Computed values

When Pt3Sn4 in C2/m, monoclinic is calculated with PET-OMat-S (machine-learned potential) (remark: without LO-TO splitting), the top optical phonon is 189 cm-1. We ran MACE-MPA-0 (machine-learned potential) on YPt3As in I4mm (remark: without LO-TO splitting) and found that its top optical phonon is 291 cm-1.